Simulation summary

Crystal	Symmetry	Theory	Mean distance from the Na site to its 12 nearest neighbours [Å]
monoclinic Au3NaS2	#12	DFT-PBE	3.423